Calculated properties

At the r²SCAN level, oxygen vacancy in amorphous mixed In–Zn oxide, metal ratio In:Zn = 1:5 (150-atom model no. 3, EF = E_CBM, chemical potential from ½O2) (remark: a learned potential made the glass; not checked against measurements; corrected for the glass's own relaxation) shows a defect formation energy at the lowest-energy site, q = +2 of 1.70 eV.
At the ωB97X-D3(BJ) level, the product complex of the gas-phase protolysis Ir(EtCp)(chd) + HI → Ir(chd)I + EtCpH (singlet; EtCpH: 1-ethylcyclopentadiene, chd: 1,3-cyclohexadiene) shows a distance between the H and C atoms that become bonded in the reaction of 1.10 angstrom and a Mayer bond order for the hydrogen–carbon bond established in the course of the reaction of 0.95.
According to LAK on r²SCAN geometries, a Zn atom (neighbours O at 1.97, 2.00 and 2.01 Å; H at 1.72 Å; nearest metal Zn at 2.77 Å; 1.72 Å from the defect) at interstitial H (charge -1; as H on metal; nearest metals Zn at 1.7 Å, Zn at 1.8 Å, Ga at 3.0 Å, Ga at 3.0 Å and Zn at 3.2 Å) in am-InGaZnO4 (remark: such values missed their lab check; a learned potential made the glass; usually not the lowest form at this charge) has a ⁶⁷Zn quadrupole coupling C_Q (eQV_zz/h) of 32.1 MHz and an EFG tensor asymmetry of 0.35.
According to LDA, a bilayer of WSSe (S-W-Se from the bottom) on MoSSe (S-Mo-Se from the bottom) in AbA CbC stacking (stacking listed bottom to top, anions in uppercase, layers strained to a common in-plane lattice constant) (remark: not checked against measurements) has a calculated Eg of 1.17 eV.
At the B3LYP-D4/C-PCM level, the second transition state in the aqueous cleavage of the Si-H bond of Si(OH)3-H by water (3 further explicit waters, in pure water, associative path; at this point: Si-H breaks and H transfer) shows a Si–H(leaving group) distance of 1.715 angstrom and a magnitude of the imaginary frequency ν‡ of 737 cm-1.
According to binary-encounter-Bethe (BEB) theory on Hartree-Fock orbitals with an ωB97M-V threshold, gaseous PMe2(NHtBu) (name: (tert-butylamino)dimethylphosphine) (remark: not checked against measurements) has a peak value of the total electron ionisation cross-section Q_ion of 22.1 Å² and an electron energy at the ionization cross section maximum of 73 eV.
According to rev-vdW-DF2, scission of surface-bound CH2CN into surface-bound CH2 and CN on the Co/Si termination of CoSi(100) has a TS bond distance of the cleaving C–C bond of 1.92 angstrom, an imaginary frequency of the transition state (magnitude, rigid slab) of 272 cm-1, a transition-state net Bader charge of the adsorbate of -1.50 e and a ZPE(TS) − ZPE(reactant state) of -0.05 eV.
According to r²SCAN+rVV10, wurtzite GaN alloyed with Mg and Si at 16.7% and 16.7% of the cation sites, respectively ((0001) film, -2% biaxial strain, one Ga32Mg8Si8N48 SQS) has an average Born effective charge of Ga perpendicular to the c axis of 2.60 e, a mean Z*∥(Ga), parallel to c of 2.75 e, an average Born effective charge of Mg perpendicular to the c axis of 1.86 e, a mean Z*∥(Mg), parallel to c of 1.97 e, an average Born effective charge of Si perpendicular to the c axis of 3.14 e and a mean Z*∥(Si), parallel to c of 3.26 e.
According to r²SCAN-D4//ωB97X-D3(BJ), ion-pair production in the gas phase (e + HfFCl → HfCl⁺ + F⁻ + e) (remark: not checked against measurements) has a thermodynamic threshold (T = 0 K) of 10.53 eV.
According to LAK on r²SCAN geometries, an O atom (bonded to 1 In and 3 Zn; 3.98 Å from the defect) at interstitial H (charge +1; as a hydroxyl; nearest metals Zn at 2.5 Å, Zn at 2.6 Å, In at 2.8 Å, Zn at 2.9 Å and Zn at 3.0 Å) in amorphous In-Ga-Zn oxide (In:Ga:Zn = 2:1:2) (remark: such values missed their lab check; a learned potential made the glass) has a ¹⁷O quadrupolar coupling constant C_Q of -2.73 MHz.
According to r²SCAN, polar orthorhombic (Pca21) HfO2 with Al on 3.12% of the cation sites and Nb on 3.12% of the cation sites (stress-free, one quasi-random Hf30AlNbO64 cell) (remark: not checked against measurements) has a B_VRH of 208 GPa and a G_VRH of 112 GPa.
At the DD-PBE0 level, interstitial O in amorphous In-Ga oxide (In:Ga = 1:2) (at a site where it rests at charge 0 as a peroxide ion, with O bonded to Ga at 1.83 Å, In at 2.26 Å, and O bonded to In at 2.14 Å, In at 2.45 Å, Fermi level at the conduction band minimum, against ½O2) (remark: a learned potential made the glass; not checked against measurements, and a related check on crystals missed; a single hole may be bound too weakly; one site in one model; includes a lasting rearrangement of the glass) shows a defect formation energy E^f[X^q] for q = -1 of -0.30 eV.
At the r²SCAN level, a free-standing 1.23 nm diameter [2-1-10] nanowire of Os (P6_3/mmc) (23 atoms/cell, 300 K, I ∥ wire axis) (remark: not checked against measurements; magnetic here, unlike the bulk, perhaps spuriously; functionals differ widely on its moments; its moments gain little, and may vanish with more k-points) shows a ballistic conductance of 21.0 G₀, a ballistic conductance per unit cross-sectional area of 1.38 ×10¹⁵ S/m², a per-area ballistic conductance ratio (G/A)/(G/A)_bulk of 1.18, a ratio of electrical conductivity to that of the bulk for a common constant relaxation time of 0.780 and a G↑/(G↑ + G↓) in the ballistic limit (↑ = majority spin) of 51 %.
At the RPBE ΔSCF on r²SCAN+rVV10 geometries level, a surface Ru atom (bonded to 6 Al and 4 Ru, and to N of the adsorbate; 0.2 Å above the adsorbate-free surface's top heavy atom) beside reacted SiMe3(NHSiMe3) (split into C5H16NSi2 (on Ru) and CH3 (on Ru)) on pristine RuAl (110) facet (adsorbed at a surface density of 1.00 × 10¹⁴ per cm²) (remark: its lab check passed, but had no case like this; other products may be lower) shows an EB(Ru 3d5/2) − EB(substrate Ru 3d5/2) of 0.22 eV.
At the transition-state theory on rev-vdW-DF2//r²SCAN+rVV10 level, the reaction [C4H7O2]* + Ru(EtCp)2 → EtCp* + [C4H7O2]Ru(EtCp)* (Ru(EtCp)2 = bis(ethylcyclopentadienyl)ruthenium) at a full inhibitor layer of butanoic acid (bound by nPrCOOH → C4H7O2* + ½ H2; 6.3 per nm²), less one molecule per cell, on Ru (0001), bare (1.57 nm² periodic slab, gas held at 10 Pa) (remark: not checked against measurements; from a constrained structure, not a true saddle; with estimated vibrations) shows a log10(k/s⁻¹) from the adsorbed state at 250 °C of -59.8.
At the DLPNO-CCSD(T)/CBS//B3LYP-D4 plus ωB97M-V/SMD solvation level, the cleavage of the Si–Si bond in the Si cluster model SiH2(OH)-SiF3 by aqueous OH⁻ (3 added explicit waters, c(etchant) = 1 mol/L, along the associative path) (remark: this method missed its lab check) shows an overall free-energy barrier ΔG‡ (25 °C, largest climb from the reactants or any earlier minimum) of 55.3 kJ/mol and a log10 k (Eyring, per bond, k in s⁻¹, 25 °C, 1 M etchant) of 3.1.
At the r²SCAN+rVV10 level, EtOH adsorbed on fluorinated α-Al2O3(0001), with 15.3 bridging F per nm² (molecularly adsorbed at 0.73 per nm²) shows an E_def(surface) of 0.02 eV, a deformation energy of the adsorbate of 0.00 eV, an adsorbate-surface interaction energy relative to the deformed fragments of -0.31 eV and a nonlocal correlation contribution to the adsorption energy (dispersion) of -0.17 eV.
At the B2GP-PLYP-D3(BJ)//ωB97X-D3(BJ) level, the gas-phase ion-pair formation e⁻ + WOCl4(NHMe2) → WCl4(NHMe2)⁺ + O⁻ + e⁻ (remark: not checked against measurements) shows a thermodynamic threshold (T = 0 K) of 12.00 eV.
At the HISS level, a substitutional Cr impurity at the Hf site in m-HfO2 (total magnetic moment 3 μB for q = -1 and 4 μB for q = -2) (remark: one vibration describes it poorly; the host also self-traps holes; such barriers missed their lab check, and real ones can be far lower) shows a hole capture barrier from Marcus theory (initial charge state -2) of 1.33 eV.
At the BEEF-vdW on rev-vdW-DF2 geometries level, an ordered monolayer of the thiol C11H24OS (R-SH → RS* + ½ H2, R = 11-hydroxyundecyl) on bare (110)-oriented molybdenum surface (3.58 molecules/nm², 1 per cell) (remark: this kind of calculation missed its lab check; such changes were mostly too negative) shows a work function difference (coated minus uncoated) of -1.22 eV.
According to ωB97M-V//r²SCAN+rVV10, ethylenediamine adsorbed on α-cristobalite SiO2(101) with 4.9 single silanols per nm² (molecularly adsorbed at 0.61 per nm²) (remark: the same calculation in r2SCAN+rVV10 missed its lab check) has an energy of adsorption, negative when adsorption is favorable of -1.03 eV.
According to ωB97X-D3(BJ), gaseous IrH2Cl2⁻ (singlet, anion of: dichlorodihydridoiridium) has a ZPE correction of 0.458 eV, a harmonic wavenumber of the lowest-frequency vibration of 107 cm-1 and a maximum harmonic wavenumber ν̃_max of 2478 cm-1.
According to r²SCAN+rVV10//rev-vdW-DF2, CH3CH/CoSi2(110) with mixed Co/Si termination (remark: the same calculation in rev-vdW-DF2 missed its lab check) has a ΔEf [CH4(g)/H2(g) reference] of 1.03 eV.
At the scalar-relativistic r²SCAN level, the isolated neutral Ga–Cd diatomic system (sign convention: + for a positive Cd end, state: lowest found) shows a net electric dipole at a pair distance of 1.3 Å of 0.08 D, a net electric dipole at a pair distance of 1.4 Å of 0.24 D, a net electric dipole at a pair distance of 1.5 Å of -0.11 D, a net electric dipole at a pair distance of 1.6 Å of 0.05 D, a net electric dipole at a pair distance of 1.8 Å of 0.31 D and a net electric dipole at a pair distance of 2 Å of 0.49 D.